Simulation summary

single gas-phase pair of neutral S and Ga atoms, lowest-energy electronic solution found / scalar-relativistic r2SCAN / E_HOMO at R = 1.1 Å -4.34 eV / E_HOMO at R = 1.2 Å -4.77 eV / E_HOMO at R = 1.3 Å -5.20 eV / E_HOMO at R = 1.4 Å -5.58 eV / E_HOMO at R = 1.5 Å -5.91 eV / E_HOMO at R = 1.6 Å -6.18 eV
EtOH adsorbed on bare GaN(10-10), molecularly adsorbed at 1.01 per nm² / ωB97M-V//r2SCAN+rVV10 (remark: not checked against measurements; at best metastable, as a reacted form is lower in r2SCAN+rVV10) / electronic adsorption energy ΔE_ads, exothermic negative -1.69 eV
an isolated pair of neutral C and Ir atoms, lowest electronic state found, relative to the separate atoms / scalar-relativistic Hartree-Fock (remark: not checked against measurements; lacks spin-orbit coupling, which matters here) / energy relative to the separated atoms at R = 0.8 Å 125.8 eV / energy relative to the separated atoms at R = 0.9 Å 69.95 eV / energy relative to the separated atoms at R = 1 Å 38.15 eV / energy relative to the separated atoms at R = 1.1 Å 19.80 eV / energy relative to the separated atoms at R = 1.2 Å 9.199 eV / energy relative to the separated atoms at R = 1.3 Å 3.206 eV
zinc blende indium arsenide (space group F-43m), Fe atom occupying an In lattice site, charge state 0, 5 unpaired spins, defect concentration 1e20 cm⁻³ / r2SCAN + T-matrix and Boltzmann transport (remark: this method missed its lab check; leaves out scattering by the defect's spin or reorientation; the host's gap nearly or wholly closes in this functional) / average rate of phonon scattering by defects at 0.5 THz from bond-stiffness changes alone 0.031 ns⁻¹ / average rate of phonon scattering by defects at 1 THz from bond-stiffness changes alone 0.89 ns⁻¹ / average rate of phonon scattering by defects at 1.5 THz from bond-stiffness changes alone 12 ns⁻¹ / average rate of phonon scattering by defects at 2 THz from bond-stiffness changes alone 33 ns⁻¹
wurtzite beryllium oxide (space group P6₃mc), Co atom occupying a Be lattice site / r2SCAN with HSE06 band edges (remark: such peaks were too low in GaN; this method missed its lab check on levels) / emission peak energy for radiative hole capture in charge state -1 5.33 eV
shorted metal-insulator-metal capacitor with IrAl(110) electrodes and a wurtzite AlN(0001) dielectric, tFE = 8 cation layers, IrAl (CsCl type) strained to match the FE, single domain, abrupt metal/FE interfaces / TASK on r2SCAN+rVV10 geometries (remark: not checked against measurements; the electrode is strained by up to 5.8%; sensitive to the k-mesh) / out-of-plane electric field Ez inside the film (negative if antiparallel to P) 0.3 MV/cm
elementary step CH₂NH* + * → CH₂N* + H* on Mo(111) / r2SCAN+rVV10//rev-vdW-DF2 (remark: the same calculation in rev-vdW-DF2 missed its lab check) / ETS − EIS, with the adsorbed reactant as initial state 1.16 eV / ETS relative to the gas-phase reactant -1.46 eV
monoclinic (P21/c) ZrO₂ where Sc occupies 12.5% of the cation sites and F occupies 6.25% of the anion sites, fully relaxed Zr₂₈Sc₄O₆₀F₄ supercell, one special quasi-random structure / r²SCAN (remark: not checked against measurements) / min(apc, bpc, cpc) 5.162 Å / intermediate pseudocubic lattice parameter 5.202 Å / longest pseudocubic lattice constant 5.337 Å
MgO (space group Fm-3m), interstitial H next to interstitial H, in its lowest form at each charge / HSEsol (remark: the pair may not be bound; not checked against measurements) / relaxation volume in charge state -2 with the Fermi level at the valence band maximum 23.1 Å3 / relaxation volume for q = -2, EF at the CBM 2.9 Å3 / biaxial strain coefficient of the defect formation energy ((001) plane, tensile positive), lowest value over all orientations, charge state -2, Fermi energy at the valence-band edge -416 meV/% / (dE_f/dε_∥)_max over orientations, (001) biaxial strain, tension positive, q = -2, EF = E_VBM -315 meV/% / dE_f/dε for uniaxial stress ∥ [110] (ε > 0 in tension, q = -2, EF = E_VBM, min. over orientations) -197 meV/% / maximum strain derivative of the defect formation energy over orientations, uniaxial tension along [110], charge state -2, Fermi level at the VBM -147 meV/%
the gas-phase dissociative ionization e⁻ + YCl2(NHMe) → YCl(NHMe) + Cl⁺ + 2 e⁻ / PBE0-D3(BJ)//ωB97X-D3(BJ) (remark: not checked against measurements) / thermodynamic energy threshold E_thr at 0 K 18.29 eV
amorphous In-Ga-Zn oxide (In:Ga:Zn = 2:1:1), In atom (bonded to 5 O; 3.68 Å from the defect) at interstitial H (charge -1; as H on metal; nearest metals Ga at 1.9 Å, In at 2.0 Å, Zn at 2.5 Å, In at 3.0 Å and In at 3.1 Å) / HSE06 on r2SCAN geometries (remark: such values missed their lab check, which had only other elements; a learned potential made the glass; usually not the lowest form at this charge) / nuclear quadrupole interaction constant C_Q(¹¹⁵In) -117 MHz
the gas-phase reaction Ge(dmamp)2 + H2O → Ge(OH)(dmamp) + Hdmamp, dmamp: 1-dimethylamino-2-methyl-2-propoxo / ωB97M-V//PBE0-D3(BJ) (remark: not checked against measurements; the barrier from the reactants' complex may be much higher) / one-step activation enthalpy at 298 K relative to the separated reactants 59.5 kJ/mol / single-step Gibbs energy of the transition state relative to separated reactants at 298 K and 1 bar 104 kJ/mol / single-step Gibbs energy of the transition state relative to separated reactants at 500 K and 1 bar 137 kJ/mol / single-step Gibbs energy of the transition state relative to separated reactants at 700 K and 1 bar 169 kJ/mol